[DFT-r2SCAN] Ti3Nb2 in I4/mmm, (001) surface, 14.5 Å film: density of electronic states g(E) within roughly 0.2 eV on either side of the Fermi level = 1.687 states/eV per atom
[MACE-MPA-0 (machine-learned potential)] Ba2CaCu2ZnO6 in P4/mmm, neutral Zn interstitial, 48-atom cell, from the pure elements (remark: doubtful: the cell, or its vacuum, may be too small for this result): formation energy E_f = 0.47 eV